First-principles data

Compound  Symmetry  Case  Method  DOS within ~0.2 eV of E_F [states/eV per atom]  Spin polarisation near the Fermi level [%]  Largest atomic spin magnetic moment [μB]
D019 Fe3Ge(10-11) surface  P6_3/mmc  film 6.0 angstroms in thickness  WC  1.050  -19.23  2.321